DFT results

Ba₃In₂Ge₂ [Immm, orthorhombic], (100)-oriented surface, 11.2 Å film
functional: r²SCAN
work function φ: 3.15 eV

Ba₂NiO₄ [I4/mmm, tetragonal], (001)-oriented surface, 12.9 Å film
functional: PBEsol+DMFT
calculated band gap: 0.00 eV

alpha-Y₂NCl₃, neutral missing chlorine atom (3-fold site), 24-atom cell, from the pure elements
functional: DFT-LDA
remark: doubtful: it includes the strain energy of another functional's geometry
formation enthalpy: 4.68 eV

AgCu₄ [P4/mmm, tetragonal]
functional: r²SCAN
formation energy from the elements: 0.07 eV atom⁻¹

Hf₂ZrS₄Se₂ [P3m1, trigonal], iodine incorporated on the selenium sublattice (next to 3 Hf), 1 in 8
functional: r2SCAN+D3(BJ)
a-axis lattice constant: 3.680 angstrom
lattice parameter c: 18.14 angstrom
avg. dopant–NN distance (3 neighbors): 2.937 angstrom
change in average atomic volume: 0.952 %

TaVRuAl [F4̄3m, cubic], (110)-oriented surface, 8.7 Å film
functional: GGA-PBEsol
surface energy: 2.53 J/m²

Cd₃Hg₂S₃Se₂ [C2, monoclinic]
functional: r²SCAN
electron band mass: 0.07 m_e

AgInS₂ [Pmn2₁, orthorhombic]
functional: r²SCAN
formation energy from the elements: -0.51 eV atom⁻¹

Sc4TiN5 [I4/mmm], (110) surface, 4.4 Å film
functional: HSE
N(E) within ~0.2 eV of EF: 0.162 states/eV per atom

BaPt₃ [C2/m, monoclinic], calcium incorporated on the barium sublattice (20-fold site), 1 in 9
functional: r²SCAN
a-axis lattice constant: 9.642 angstrom
length of lattice vector b: 5.567 angstrom
lattice parameter c: 9.561 angstrom
avg. dopant–NN distance (20 neighbors): 3.428 angstrom
change in average atomic volume: -0.950 %

YRhSb [F-43m]
functional: GGA-PBEsol
remark: without LO-TO splitting
highest optical phonon frequency at Γ: 179 cm^-1

Sc₂PdCu [P4/mmm, tetragonal]
functional: PET-OMAD-S (machine-learned potential)
remark: without LO-TO splitting
highest optical phonon frequency at Γ: 259 cm^-1

InAu₂Sb [Pmma, orthorhombic]
functional: r²SCAN
atomic volume: 23.0 Å³/atom

CuAlSeS [P4̄, tetragonal]
functional: PET-MAD-S 1.6+D3(BJ) (machine-learned potential)
atomic volume: 19.6 Å³/atom

Fe₄Ir [I4/m, tetragonal], (110)-oriented surface, 9.1 Å film
functional: r²SCAN
N(E) within ~0.2 eV of EF: 0.644 states/eV per atom
spin polarisation in the vicinity of the Fermi level: -40.27 %
maximum spin magnetic moment on a single atom: 3.191 Bohr magnetons

PtCu₂Al₂ [P3m1, trigonal], (112̄0)-oriented surface, 6.1 Å film
functional: HISS+SOC
calculated band gap: 0.00 eV